Calculated properties

According to rev-vdW-DF2//r2SCAN+rVV10, the ligand transfer F* + SiCl4 → Cl* + SiFCl3, which hands Cl to a top Zr atom (originally bonded to 6 F; already with 2 Cl in place of as many F) on ZrF$_{4}$(100) in the β phase (1.54 nm² cell) (remark: not checked against measurements; other bonds change too) has a reaction energy from the separated reactants to the separated products of -0.24 eV.
According to DFT-r2SCAN, Ge at an W site in a-WSi$_{2}$ (mean over sites) (remark: not checked against measurements; a learned potential made the glass) has a formation energy of the substitutional atom, bulk Ge and W references of 1.95 eV.
At the DFT-HSE06 level, a complex of substitutional P on the Si site and substitutional P on the Si site (P$_{Si}$–P$_{Si}$) in zircon-type HfSiO$_{4}$ (charge +1, spin 1/2, about C1 symmetry, nucleus: P with 4 O at 1.60 to 1.68 Å, part of the defect and with the most spin) (remark: this charge is never the stable one) shows a Voronoi spin population of the atom of 0.480 electrons, a net s-electron spin within the atom's projector augmented-wave sphere of 0.132 electrons, a local p-channel spin population (PAW-sphere projection) of 0.164 electrons and an atomic d spin population ρ$_{d}$ (PAW sphere) of 0.045 electrons.
At the r2SCAN ΔSCF on r2SCAN+rVV10 geometries level, an N atom (bonded to 2 C and Hf, and to Hf of the surface) of intact adsorbed HfCp(NMe2)3 on a-HfO$_{2}$ functionalized with OH at 6.7 groups/nm² (coverage 0.84 per nm²) (remark: not checked against measurements; one small patch, and a learned potential made the glass; at best metastable, as a reacted form is lower; a bond of the surface opens) shows a N 1s CLS referenced to N bonded to 2 C and Hf in free CpHf(NMe2)3, average of 3 like atoms of -0.13 eV, an initial-state contribution to the N 1s core-level binding-energy shift relative to N bonded to 2 C and Hf in gaseous HfCp(NMe2)3, averaged over 3 such atoms of 0.74 eV and a relaxation contribution to the N 1s BE shift relative to N bonded to 2 C and Hf in the free HfCp(NMe2)3 molecule, a mean over 3 such atoms of -0.87 eV.
At the RPBE//r2SCAN+rVV10 level, the reaction InCH3(g) + H* → InH(CH3)* (insertion in a surface bond) at a surface Al atom on AlN(0001) with adsorbed H (H on three top atoms in four, 1.00 nm² cell) (remark: not checked against measurements; other bonds change too) shows a ΔE$_{rxn}$ from the separated reactants to the product of -1.57 eV.
At the HSE06 on r2SCAN+rVV10 geometries level, layered hexagonal GaN doped with 33.3 cat% Lu, held flat (clamped to the wurtzite phase's (0001) plane at -2% biaxial strain, one quasi-random Ga32Lu16N48 cell) (remark: this method missed its lab check) shows a calculated bandgap energy (counting any defect levels) of 2.71 eV.
According to transition-state theory on RPBE//r2SCAN+rVV10, the ligand transfer O* + COF2 → O-COF* + F*, which hands F to a top Sn atom (originally bonded to 5 O) on bare rutile SnO2(110) (1.29 nm² cell) (remark: not checked against measurements; a barrierless path may exist; a higher saddle may lie on the way; sensitive to the slab's thickness; the saddle covers only a later part of the step) has a log10 r (r in s⁻¹ per free site) from the gas phase at 1 Torr, 350 °C of -3.8, a log10 of the rate constant (s⁻¹) from the adsorbed state at 150 °C of 3.3, a log10 of the rate constant (s⁻¹) from the adsorbed state at 250 °C of 5.1 and a log10 of the rate constant (s⁻¹) from the adsorbed state at 350 °C of 6.3.
At the harmonic transition-state theory on rev-vdW-DF2 level, H transfer to the surface (SiH$_{3}$N(CH$_{3}$)$_{2}$* → SiH$_{2}$N(CH$_{3}$)$_{2}$* + H*) on the Si-terminated TaSi$_{2}$(10$\bar{1}$2) slab with a preadsorbed I layer of 6.5 atoms nm⁻² (1.53 nm² cell) (remark: this method missed its lab check on clean surfaces' barriers; the surface itself rearranges; an adsorbed state may be short-lived; it may split as it lands; the search may have missed a lower arrangement of the layer; may be too fast, as any rise to the separated fragments isn't counted) shows a log10 of the rate constant of the forward reaction in s⁻¹ at 200 °C of -8.7, a log10 of the rate constant of the forward reaction in s⁻¹ at 300 °C of -5.6 and a log10 of the rate constant of the forward reaction in s⁻¹ at 400 °C of -3.4.
At the DFT (LDA) level, a bilayer of GaSe-type Ga2SSe (S-Ga-Ga-Se from the bottom) on SnS2 in AbC CaaC stacking (sites lettered from the bottom, anions in capitals, strained to a common lattice) (remark: not checked against measurements) shows an energy relative to AbC AbbA stacking of 66.95 meV per unit cell, a vdW gap d$_{vdW}$ (atomic plane to atomic plane) of 3.673 Å and a potential step ΔV (upper minus lower vacuum) of 243.4 mV.
According to rev-vdW-DF2, the band of the torsion of CH3 bonded to N (the lower in wavenumber of 2 such; 2 modes per cell) at the reacting site after the step Ta(NMe2)5 → Ta(NMe2)4* + NMe2* on bare Ru(0001) surface (1.0 nm² cell) (remark: such values missed their lab check in r2SCAN+rVV10; the product may have lower forms) has an intensity-weighted mean harmonic frequency of 318 cm-1.
At the r2SCAN+rVV10 level, polar orthorhombic Hf$_{0.5}$Zr$_{0.5}$O$_{2}$ (space group 29) with cation-site Ba at 3.12% and compensating O vacancies on 1.56% of the O sublattice (clamped to the polar phase's (001) plane at 0% biaxial strain, in its own lowest orientation, one quasi-random Zr16Hf15BaO63 cell) (remark: not checked against measurements) shows a relative energy with respect to the ferroelectric Pca2_1 film of 0.0 meV per formula unit.
At the LAK on r2SCAN geometries level, In$_{2}$O$_{3}$:Bi (Ia-3, [Bi] = 4.8×10²⁰ cm⁻³, 1.56% of In sites) (periodic array of neutral dopants, site beside 6 O, at the undoped r2SCAN lattice, site symmetry -3, no spin-orbit coupling) (remark: not checked against measurements; another form is close in energy, and other methods may prefer it; one dopant per cell can't show mixed charge states) shows a number of delocalized host-band carriers per dopant atom of 0.00.
According to HSE06 (relaxed in HSE06), H_int in a-InGaSnZnO, In:Ga:Sn:Zn = 2:1:1:2 (17 sampled sites that can trap electrons, Fermi level at the conduction band minimum) (remark: a learned potential made the glass; not checked against measurements) has a percentage of sites favoring the +1 charge state energetically of 100 %.
According to DFT-HSE06, interstitial Mn in zinc-blende AlP (F-43m) (remark: a lower state may be missing; this method missed its lab check) has a most positive thermodynamically stable charge state of 2 e and a lowest stable charge state q of 0.00 e.
At the LAK on r2SCAN geometries level, an O atom (bonded to 1 In, 1 Ga and 1 Zn; 3.70 Å from the defect) at an O vacancy (charge 0; the missing O was bonded to 2 In, 1 Ga and 1 Zn; nearest metals Zn at 1.7 Å, Ga at 1.7 Å, In at 2.4 Å, In at 2.4 Å and Ga at 3.3 Å) in amorphous In-Ga-Zn oxide (In:Ga:Zn = 4:1:1) (remark: such values missed their lab check; a learned potential made the glass) shows a ¹⁷O quadrupolar coupling constant C_Q of 5.09 MHz.
At the r2SCAN+rVV10 level, the reaction H(g) → H(surface) on initially bare GaAs(110), after adsorbing 8.9 H per nm² (1.35 nm² cell) (remark: this method missed its lab check on metals) shows a cumulative average reaction energy up to this coverage, starting from zero of -2.52 eV.
At the binary-encounter-Bethe (BEB) theory on G0W0 levels//ωB97X-D3(BJ) level, gaseous WO2Cl2 (name: dichlorodioxotungsten) (remark: not checked against measurements) shows a σ$_{max}$ (total electron-impact ionization) of 13.3 Å² and an electron energy at the ionization cross section maximum of 82 eV.
According to DFT-r2SCAN, a complex of substitutional O on the Se site and substitutional P on the Se site (O$_{Se}$–P$_{Se}$) in 2H-WSe$_{2}$ (2H polytype, at the measured lattice, charge -1, C3v symmetry, local vibrational mode: the 3rd highest of 5) has a fraction of the mode's kinetic energy localized on the defect's P atom of 0.82, a fraction of the mode's kinetic energy localized on the defect's O atom of 0.04, a fraction of the mode's kinetic energy on a W atom 2.07 Å from the defect's O atom (largest fraction among 3 such atoms) of 0.04, a squared amplitude of the normalized mass-weighted eigenvector on a W atom 2.07 Å from the defect O, 2nd largest of 3 such values of 0.04, a squared amplitude of the normalised mass-weighted eigenvector on a W atom 2.07 Å from the defect O, 3rd largest of 3 such values of 0.04 and an angle between the c axis and the displacement of the defect P atom of 0 °.
According to r2SCAN+rVV10, one N2 molecule in a-MgSiO$_{3}$ (at one cell's bottleneck, in a ring of 3 Mg, 3 Si and 6 O atoms, centred 1.86 Å from the nearest atom of the undisturbed glass, closest contact N to O 2.41 Å) (remark: not checked against measurements; a learned potential made the glass; bonds of the glass change; one of the path's saddles is unconfirmed, so the barrier may be too low; a lower path may be missing) has a percolation barrier for permeation through the glass, measured from the free gas of 3.52 eV, a diffusion activation energy E$_{D}$ (maximum along the most favourable pathway through the glass, measured from the most stable site) of 3.26 eV and a zero-point contribution to the permeation barrier of 0.07 eV.
According to optB88-vdW//rev-vdW-DF2, the reaction Co(tmeda)* + O* → Co(CH3N(CH3)CH2CHN(CH3)CH3)* + OH* on Co(0001) (tmeda: tetramethylethylenediamine) (remark: the same calculation in rev-vdW-DF2 missed its lab check) has an activation energy relative to the separately adsorbed reactants of 1.87 eV.
According to HSE06 on r2SCAN geometries, an In atom (neighbours O at 2.07, 2.12, 2.20 and 2.23 Å; H at 1.78 Å; nearest metal Ga at 3.02 Å; 1.78 Å from the defect) at an O vacancy with one H 2.6 Å away (charge -1; as H on metal; the missing O was bonded to 3 In; the metals nearest to the vacant site are In at 1.5 Å, In at 2.0 Å, In at 2.3 Å, Ga at 3.1 Å and Zn at 3.2 Å) in amorphous In-Ga-Zn-O (In:Ga:Zn = 2:3:1) (remark: such values missed their lab check, which had only other elements; a learned potential made the glass; metals trap two of the electrons, and in HSE06 such forms are almost never as stable as charge +1) has a ¹¹⁵In nuclear quadrupole coupling constant (C_Q) of -355 MHz and an electric field gradient asymmetry parameter of 0.46.
At the PBEsol ΔSCF on r2SCAN+rVV10 geometries level, a C atom (bonded to 3 H and C; one of 2 alike) of intact adsorbed AlMe2(OiPr) on pristine p(2×2)-reconstructed Ge(100) with buckled dimers (coverage 0.78 per nm²) (remark: not checked against measurements) shows a C 1s ΔBE relative to C bound to 3 H and C in gas-phase DMAI of -0.92 eV.
According to PBE0-D3(BJ)/SMD//B3LYP-D4, the aqueous cleavage of the Ti-N bond of Ti(OH)3-NHTi(OH)3 (a cluster model of the oxidised surface of a nitride of Ti) by H2O2 (keeping its O-O bond) (3 further explicit waters, etchant at 1 mol/L, a path on which the metal first binds the new group) (remark: this method missed its lab check; includes the metal's uptake of water; the metal may hold too few waters; forms with a further bridge, which can be much lower, were left out) has a G(reactant complex) − G(separated reactants) at 25 °C of -6.0 kJ/mol, a G(TS1) − G(separated reactants) for Ti–O formation at 25 °C of -9.0 kJ/mol, a ΔG(INT1) at 25 °C relative to separated reactants (scissile bond intact, incoming non-water ligand coordinated to the metal) of -15.5 kJ/mol, a ΔG‡(TS2, H transfer) measured from the separated reactants at 25 °C of -7.3 kJ/mol, a ΔG of the second intermediate vs. separated reactants (bond intact, new ligand other than H2O on the metal, 25 °C) of -29.9 kJ/mol and a Gibbs free energy of TS3 (H transfer) relative to the separated reactants at 25 °C of -33.7 kJ/mol.
At the r2SCAN molecular dynamics level, the recoil ejection of Si from the surface of bare Si(111), with adatoms and rest atoms (2×2) (kick along the outward normal to the Si atom, which has 4 Si-Si bonds to the surface and is outermost, 1.54 nm² cell at 0 K, one trajectory after a recoil of 6.834 eV) shows a normal translational energy E$_{n}$ of Si at time 8.04 fs of 5.83 eV, a normal translational energy E$_{n}$ of Si at time 17.19 fs of 4.09 eV, a normal translational energy E$_{n}$ of Si at time 26.39 fs of 2.69 eV, a normal translational energy E$_{n}$ of Si at time 40.66 fs of 1.49 eV, a normal translational energy E$_{n}$ of Si at time 59.53 fs of 0.89 eV and a normal translational energy E$_{n}$ of Si at time 82.85 fs of 0.55 eV.